r2SCAN+D4 gives As_S (site 5 of 6) in Cd2Hg3ZnS6 in P3m1 (1 in every 24 substituted) (remark: doubtful: the moment doesn't fit the electron count, so bands are partly filled on this k-mesh) a net spin moment of the cell of 0.746 μB and a largest spin moment on one atom of 0.234 μB.
TM predicts that ordered Hf0.5Zr0.25Ti0.25Ir2Zn in Imm2 has a density of states within about 0.4 eV of the Fermi level of 0.357 states/eV per atom.
r2SCAN predicts that MoNi2Si3 in R3m has a volume of 13.6 Å³/atom.
HSE06 predicts that the Ta2AuAl(110) surface in P4/mmm (4.0 Å slab) has a work function of 4.09 eV.
PBEsol+U predicts that Cu_Si in thortveitite (Sc2Si2O7) (25% Cu doping) has a theoretical widest gap near the Fermi level of 2.898 eV and a theoretical gap between filled and empty levels of 0.283 eV.
HISS predicts that Bi_Si (5-fold site) in Ca2Pt7GaSi3 in I-4m2 (1 in every 6 substituted) has a density of states within about 0.4 eV of the Fermi level of 0.233 states/eV per atom.
HSE06 gives the La2Rh2Bi(100) surface in P4/mbm (11.5 Å slab) a theoretical band gap of 0.00 eV.
optPBE-vdW predicts that Y3Pt2Ni in P4/mmm has an energy of formation of -1.00 eV/atom.
mBEEF gives neutral Al_Pd in Mg3Pd4Al in I4/mmm (32 atoms per supercell, pure elements as reference) (remark: doubtful: it includes the strain energy of another functional's geometry) a defect formation energy of 1.54 eV.
LDA predicts that Li_Fe in L21 Co2FeAl (1 in every 8 substituted) has a density of states within about 0.4 eV of the Fermi level of 0.607 states/eV per atom, a spin polarisation near the Fermi level of -16.87 %, a net spin moment of the cell of 32.6 μB and a largest spin moment on one atom of 2.636 μB.
r2SCAN gives Cd substituting for Pd (site 2 of 2) in D022 TaPd3 in I4/mmm (1 in 27) a density of states within about 0.4 eV of the Fermi level of 0.396 states/eV per atom.
HSE06 gives neutral Au_i in LaAuOS in Cmme (calculated in a cell of 32 atoms) a theoretical widest gap near the Fermi level of 1.122 eV and a theoretical gap between filled and empty levels of 0.000 eV.
PBEsol gives a film with its surfaces parallel to the (001) planes of TaPt2 (film thickness ca. 8 Å, Miller–Bravais indices {11-20} in the hexagonal parent, Al substitution at the outermost Ta positions) a work function of 4.64 eV.
PBEsol gives neutral v_Hf (site 3 of 3) in Hf3TaNb3C7 in Cm (42 atoms per supercell, pure elements as reference) a defect formation energy of 6.89 eV.
PBEsol predicts that Zn substituting for Cu (next to 6 Cu and 6 Ti) in TiCuAl2 in R-3m (1 in 8) has a substitution energy of -0.26 eV.
PBEsol gives ZrFe2OsB2 in Cmmm (remark: doubtful: the cell and its end members may not have kept one structure) an energy of mixing from ZrFe3B2 and ZrOs3B2 in the P6/mmm structure of -8.043 meV/atom.